Calculated properties

Q: What does DFT (PBEsol) give for MgY2Al7 [P-4m2]?
A: The B_0 is 72 GPa.

Q: What does SevenNet-0 (machine-learned potential) give for IrRu₅MoW [Amm2, No. 38]?
A: The B_0 is 315 GPa.

Task: estimate the vdW-DF3-opt2 result for V₂RbCsN₄ [F4̄3m, No. 216].
Answer: B_0 110 GPa

Task: estimate the GAM result for Tl₂MgBaCl₆ [R3̄, No. 148].
Answer: B_0 23 GPa